Simulation summary

Formula, Symmetry, Functional, Result
orthorhombic Pb4Pt2BaNa, "Amm2, orthorhombic", DFT (r2SCAN), "electrons per atom (filled shells, Ba 5p) 5.9; band centre from the Fermi level (filled shells, Ba 5p) -13.98 eV; electrons per atom (filled shells, Pt 5d) 9.1; band centre from the Fermi level (filled shells, Pt 5d) -2.96 eV; electrons per atom (filled shells, Pb 6s) 1.7; band centre from the Fermi level (filled shells, Pb 6s) -8.48 eV"
cubic ZnNiCoV, "F-43m, cubic", DFT (r2SCAN), "electrons per atom (filled shells, Zn 3d) 9.9; band centre from the Fermi level (filled shells, Zn 3d) -7.33 eV"
Pd5GaBi, P4/mmm, DFT (r2SCAN), "electrons per atom (filled shells, Pd 4d) 9.3; band centre from the Fermi level (filled shells, Pd 4d) -2.98 eV; electrons per atom (filled shells, Ga 4s) 1.2; band centre from the Fermi level (filled shells, Ga 4s) -6.82 eV; electrons per atom (filled shells, Ga 4p) 2.0; band centre from the Fermi level (filled shells, Ga 4p) -4.10 eV"
monoclinic YSb3Te6, "P21/m, monoclinic", r2SCAN+rVV10, "electrons per atom (filled shells, Te 5p) 4.3; band centre from the valence band top (filled shells, Te 5p) -2.77 eV"
tetragonal In8IrCa2, "P4/mmm, tetragonal", DFT (r2SCAN), "electrons per atom (filled shells, Ir 5d) 8.2; band centre from the Fermi level (filled shells, Ir 5d) -2.56 eV; electrons per atom (filled shells, In 5s) 1.2; band centre from the Fermi level (filled shells, In 5s) -5.42 eV; electrons per atom (filled shells, In 5p) 2.1; band centre from the Fermi level (filled shells, In 5p) -3.01 eV"
orthorhombic ordered AgSn0.5Ge0.5S2, "Pmn21, orthorhombic", DFT (r2SCAN), "electrons per atom (filled shells, Ag 4d) 9.8; band centre from the valence band top (filled shells, Ag 4d) -3.06 eV; electrons per atom (filled shells, Sn 5s) 1.8; band centre from the valence band top (filled shells, Sn 5s) -5.44 eV; electrons per atom (filled shells, Sn 5p) 1.7; electrons per atom (filled shells, Ge 4s) 1.2"
tetragonal AuMnAsO, "P4/nmm, tetragonal", DFT (r2SCAN), "electrons per atom (filled shells, Mn 3d) 5.2; band centre from the Fermi level (filled shells, Mn 3d) -3.50 eV; electrons per atom (filled shells, Au 5d) 9.5; band centre from the Fermi level (filled shells, Au 5d) -5.00 eV; electrons per atom (filled shells, As 4s) 1.8; band centre from the Fermi level (filled shells, As 4s) -11.22 eV"
Y4SiSe2S, P2/m, DFT (r2SCAN), "electrons per atom (filled shells, Y 4d) 2.1; electrons per atom (filled shells, Si 3p) 3.2; band centre from the Fermi level (filled shells, Si 3p) -2.12 eV; electrons per atom (filled shells, Se 4p) 4.7; band centre from the Fermi level (filled shells, Se 4p) -4.74 eV; electrons per atom (filled shells, S 3p) 4.7"
monoclinic potassium yttrium pyrophosphate, "P21/c, monoclinic", DFT (r2SCAN), "electrons per atom (filled shells, K 3p) 6.0; band centre from the valence band top (filled shells, K 3p) -11.28 eV; electrons per atom (filled shells, Y 4d) 1.1; band centre from the valence band top (filled shells, Y 4d) -3.31 eV; electrons per atom (filled shells, P 3p) 1.1; band centre from the valence band top (filled shells, P 3p) -4.91 eV"
monoclinic Bi3TeSe6, "P21/m, monoclinic", r2SCAN+rVV10, "electrons per atom (filled shells, Bi 6s) 2.0; band centre from the Fermi level (filled shells, Bi 6s) -11.07 eV; electrons per atom (filled shells, Bi 6p) 2.3; electrons per atom (filled shells, Te 5s) 1.9; band centre from the Fermi level (filled shells, Te 5s) -12.36 eV; electrons per atom (filled shells, Te 5p) 3.5"
orthorhombic PuKCs2O5, "Immm, orthorhombic", r2SCAN+U, "electrons per atom (filled shells, Pu 5f) 4.8; band centre from the valence band top (filled shells, Pu 5f) -1.82 eV; electrons per atom (filled shells, O 2p) 4.7; band centre from the valence band top (filled shells, O 2p) -1.93 eV"
TlPb2LaBr8, P2/m, r2SCAN+rVV10, "electrons per atom (filled shells, La 5d) 1.6; electrons per atom (filled shells, La 4f) 0.2; band centre from the valence band top (filled shells, La 4f) -1.51 eV; electrons per atom (filled shells, Br 4p) 5.4; band centre from the valence band top (filled shells, Br 4p) -1.88 eV"
monoclinic Ti4Hf2C3S3, "C2/c, monoclinic", DFT (r2SCAN), "electrons per atom (filled shells, Hf 5d) 3.0; electrons per atom (filled shells, Ti 3d) 2.8; band centre from the Fermi level (filled shells, Ti 3d) -3.09 eV; electrons per atom (filled shells, C 2p) 3.4; band centre from the Fermi level (filled shells, C 2p) -3.75 eV; electrons per atom (filled shells, S 3p) 4.6"
hexagonal Al3CuRh2Zr3, "P-62m, hexagonal", DFT (r2SCAN), "electrons per atom (filled shells, Zr 4d) 3.0; band centre from the Fermi level (filled shells, Zr 4d) -2.53 eV; electrons per atom (filled shells, Rh 4d) 8.3; band centre from the Fermi level (filled shells, Rh 4d) -3.07 eV; electrons per atom (filled shells, Cu 3d) 9.7; band centre from the Fermi level (filled shells, Cu 3d) -4.06 eV"
MgAu5, P-62m, DFT (r2SCAN), "electrons per atom (filled shells, Au 5d) 9.8; band centre from the Fermi level (filled shells, Au 5d) -4.51 eV"
monoclinic ordered Ba3GeBr1.5Cl0.5, "C2/m, monoclinic", r2SCAN+rVV10, "electrons per atom (filled shells, Ba 5p) 5.9; band centre from the Fermi level (filled shells, Ba 5p) -14.17 eV; electrons per atom (filled shells, Ge 4s) 1.7; band centre from the Fermi level (filled shells, Ge 4s) -6.80 eV; electrons per atom (filled shells, Ge 4p) 4.5; band centre from the Fermi level (filled shells, Ge 4p) -0.56 eV"